Computed values

- trigonal Ta<sub>2</sub>TiCo<sub>9</sub> in P-3m1, -3% (0001) biaxial strain: EAM (force field) volume per atom 12 Å^3/atom
- cubic PtAgZn<sub>2</sub> in Fm-3m: N12 (remark: without LO-TO splitting) highest Γ-point phonon frequency 169 cm^-1
- cubic Cs<sub>2</sub>SrCaI<sub>6</sub> in Fm-3m: PET-MAD-S 1.6 (machine-learned potential) polycrystalline longitudinal sound velocity 2.515 km/s, polycrystalline transverse sound velocity 1.380 km/s, Debye temperature (elastic) 124.5 K
- rhombohedral LuLiSSe in R-3m: r²SCANh theoretical bandgap 3.1 eV
- zinc-blende ZnSe, under uniaxial strain of -3% in the [001] direction: LDA (remark: doubtful) low-frequency dielectric constant 10; vs measured: unstrained ZnSe (F-43m): static permittivity 9.2 (300 K)
- tetragonal GdSF (gadolinium sulfofluoride) in P4/nmm: PBEsol ΔH<sub>f</sub> -3.1 eV/atom
- cubic MgRh<sub>2</sub>Ga in Fm-3m: PBEsol electron-phonon coupling constant λ 0.104, mean free path l<sub>e</sub> of conduction electrons at 300 K 33.48 nm
- tetragonal Pt<sub>2</sub>CoAl in P4/mmm: HSE06 volume per atom 14 Å^3/atom
- ZnGeSb in P-3m1: optPBE-vdW volume per atom 28 Å^3/atom
- tetragonal Ba<sub>2</sub>P in I4/mmm: r2SCAN theoretical bandgap 0.0 eV
- tetragonal Cu<sub>2</sub>HgSiSe<sub>4</sub> in I-42m: PET-OMAD-S (machine-learned potential) volume per atom 22 Å^3/atom
- orthorhombic TaSiP<sub>2</sub> in Amm2: PET-OMAD-S (machine-learned potential) wavenumber of the lowest-lying optical phonon at the Brillouin zone centre (negative if imaginary) 134.4 cm^-1
- rhombohedral Ta<sub>2</sub>AlC in R3m: SCAN ΔH<sub>f</sub> -0.5 eV/atom
- Hg6S2TeSe3 in P1: HSE06 enthalpy of mixing ΔH<sub>mix</sub> from the Cc end members Hg<sub>3</sub>SSe<sub>2</sub> and Hg<sub>3</sub>STe<sub>2</sub> 3.792 meV atom⁻¹
- tetragonal Rh<sub>2</sub>CdIn in P4/mmm: r²SCAN+SOC volume per atom 16 Å^3/atom
- monoclinic MgZn<sub>3</sub>S<sub>4</sub> in Pm: r²SCAN+D3(BJ)-ATM volume per atom 20 Å^3/atom
- rhombohedral MgZn<sub>4</sub>S<sub>3</sub>Se<sub>2</sub> in R3m: r2SCAN (remark: without LO-TO splitting) highest Γ-point phonon frequency 386 cm^-1
- monoclinic Cd<sub>3</sub>Cu<sub>2</sub>ZnO<sub>6</sub> in C2: MACE-MPA-0 (machine-learned potential) bulk modulus K 78 GPa
- tetragonal MgSc<sub>2</sub>Pd<sub>3</sub> in P4/mmm, at 5 GPa: HSE06 (remark: doubtful) electronic DOS in a window of about ±0.2 eV centered on the Fermi energy 0.432 states/eV per atom
- trigonal Al<sub>2</sub>B<sub>4</sub>As<sub>3</sub>Sb<sub>3</sub> in P3m1, in the Ga<sub>2</sub>B<sub>4</sub>As<sub>3</sub>Sb<sub>3</sub> lattice: r2SCAN (remark: without LO-TO splitting) highest Γ-point phonon frequency 656 cm^-1
- orthorhombic Ti<sub>3</sub>NiPd<sub>2</sub>Ge<sub>3</sub> in Amm2, under uniaxial strain of +1.5% in the [100] direction: PBEsol electronic DOS in a window of about ±0.2 eV centered on the Fermi energy 0.582 states/eV per atom, energy difference ΔE with respect to the unstrained lattice 1.511 meV atom⁻¹, uniaxial normal stress (compression negative) 2.099 GPa
- monoclinic CoPtSe<sub>4</sub> in P2/m, under uniaxial strain of +3% in the [010] direction: r²SCAN+rVV10 longest Co bond length in the first coordination shell 2.406 angstrom, average lateral strain -0.855 %
- orthorhombic Cu<sub>2</sub>CdSiTe<sub>2</sub>S<sub>2</sub> in Fmm2: PBEsol m<sub>h</sub>* (harmonic average over directions) 0.443 mₑ, VRH shear modulus G 24.12 GPa, E<sub>Hill</sub> 64.49 GPa, highest Γ-point phonon frequency of the simulation cell 425.7 cm^-1, enthalpy of mixing ΔH<sub>mix</sub> from the I-42m end members Cu<sub>2</sub>CdSiS<sub>4</sub> and Cu<sub>2</sub>CdSiTe<sub>4</sub> 53.13 meV atom⁻¹, VRH Poisson's ratio 0.337
- osbornite (titanium(III) nitride): LDA electronic DOS in a window of about ±0.2 eV centered on the Fermi energy 0.416 states/eV per atom, ⟨v<sub>F</sub>⟩ 7.093 10⁵ m/s
- tetragonal LaRuRhAs<sub>2</sub> in I-4m2: HSE06 volume per atom 19 Å^3/atom
- tetragonal Ti<sub>3</sub>NiRh<sub>2</sub> in P4/mmm: HSE06 theoretical bandgap 0.0 eV
- monoclinic Ag<sub>2</sub>Ga<sub>2</sub>TeSe<sub>3</sub> in C2: HSE06 volume per atom 27 Å^3/atom
- tetragonal Ba<sub>2</sub>CrTaSO<sub>5</sub> in I4mm: PBEsol (remark: not the ground state) ΔH<sub>f</sub> -2.5 eV/atom
- triclinic KCdSbBrCl<sub>5</sub> in P1: PET-OMAD-S (machine-learned potential) ΔH<sub>f</sub> -1.2 eV/atom
- Al3Pt in Pm-3m: r2SCAN (remark: without LO-TO splitting) highest Γ-point phonon frequency 359 cm^-1
- rhombohedral CsNa<sub>2</sub>BiBr<sub>6</sub> in R3, -1.2% (0001) biaxial strain: PBEsol energy difference ΔE with respect to the unstrained lattice 0.721 meV atom⁻¹, avg. in-plane stress (+ = tension) -0.284 GPa
- Ca2CuAuZn4Sn2 in Amm2: PBEsol polycrystalline longitudinal sound velocity 3.698 km/s, polycrystalline transverse sound velocity 1.684 km/s, Debye temperature (elastic) 207.5 K